First-principles data

Task: estimate the r2SCAN result for FeAgRb4F8 (space group C2/m, No. 12) (remark: not the ground state; doubtful: the moment doesn't fit the electron count, so bands are partly filled on this k-mesh).
Answer: largest spin moment on one atom 3.860 μB

Q: What does PBE give for a (010) slab of Ga2InAs3 (space group Imm2, No. 44) (18.7 Å film)?
A: The electron affinity is 4.4 eV.

Task: estimate the LDA result for a (010) slab of MnNbP (space group Pnma, No. 62) (7.1 Å film).
Answer: theoretical band gap 0.0 eV

Q: What does LDA give for Si substituting for Bi in KBiF6 (space group P42/mcm) (1 in 4)?
A: The net spin moment of the cell is 1 μB and the largest spin moment on one atom is 0.169 μB.

Q: What does PBE give for a (110) slab of Al2NiPt (space group Pmmm, No. 47) (8.5 Å film)?
A: The work function is 4.8 eV.

Task: estimate the r2SCAN result for a neutral C vacancy in Nb2VCN2 (space group I4/mmm) (30-atom cell, from the pure elements).
Answer: defect formation energy 0.2 eV

Task: estimate the r2SCAN result for a neutral C vacancy (next to 3 Nb and 3 Ta) in Ta2NbC3 (space group P-3m1) (24-atom cell, from the pure elements).
Answer: defect formation energy 0.7 eV

Q: What does HSE06@PBE give for a (010) slab of Cd2ZnMg3Te6 (space group Cm, No. 8) (13.6 Å film)?
A: The electron affinity is 3.4 eV.

Task: estimate the RPBE result for a (311) slab of nickel diarsenide (space group Fm-3m, No. 225) (8.8 Å film).
Answer: work function 4.4 eV

Task: estimate the PBE0@PBE result for AlGa4InN6 (space group P3m1, No. 156).
Answer: theoretical widest gap near the Fermi level 2.686 eV and theoretical gap between filled and empty levels 2.686 eV

Q: What does PBE give for AlGa3InSb5 (space group Cm, No. 8)?
A: The lattice constant a is 7.725 Å, the lattice constant b is 4.460 Å and the lattice constant c is 18.38 Å.

Task: estimate the PBE+D3(BJ) result for In4Se3S (space group Cm).
Answer: theoretical smallest direct gap 0.427 eV

Task: estimate the PBE result for the (110) surface of InPbTe2 (space group P4/mmm) (12.6 Å film) (remark: doubtful: it includes the strain energy of another functional's geometry).
Answer: surface energy 0.1 J/m²

Q: What does PBE give for LaY2S3 (space group Immm)?
A: The mean distance from Y to its 6 nearest neighbours is 2.795 Å.

Q: What does PBE give for titanium incorporated on the niobium sublattice (Ti_Nb) in rhombohedral potassium niobate (1 in 7) (remark: doubtful)?
A: The substitution energy is 1.5 eV.

Q: What does PBE give for Ag3V (space group Pm-3m, No. 221)?
A: The net moment is 0.9 μB per atom.

Q: What does EAM (force field) give for MgAl4 (space group P-1) (remark: doubtful; without LO-TO splitting)?
A: The top optical phonon is 323 cm⁻¹.

Q: What does PET-OMat-S (machine-learned potential) give for tellurium incorporated on the phosphorus sublattice (Te_P) in InB2P2As (space group I-4m2, No. 119) (1 in 10)?
A: The substitution energy is 1.6 eV.

Q: What does PBEsol give for a neutral copper interstitial defect (Cu_i) in silicon (space group R-3m, No. 166) (under -2% of biaxial strain in the (111) plane, 32-atom cell)?
A: The largest shift of a host atom is 0.110 Å.

Q: What does LDA give for a (110) slab of zinc-blende SiGe (5.9 Å film, hydrogen-capped)?
A: The ionization potential is 4.8 eV.

Task: estimate the PBEsol result for YVSi2 (space group Pmc21) (remark: doubtful).
Answer: density of states within about 0.2 eV of the Fermi level 0.424 states/eV per atom

Q: What does optB88-vdW give for a (0001) slab of Nb3Te4 (space group P63/m, No. 176) (5.5 Å film) (remark: doubtful: it includes the strain energy of another functional's geometry)?
A: The surface energy is 0.8 J/m².

Q: What does PBEsol give for the (100) surface of ZrTiO4 (space group Pmn21) (3.9 Å film)?
A: The ionization potential is 7.6 eV.

Q: What does PBE give for the (11-20) surface of NiCu2Al (space group P3m1) (5.3 Å film)?
A: The density of states within about 0.2 eV of the Fermi level is 0.601 states/eV per atom.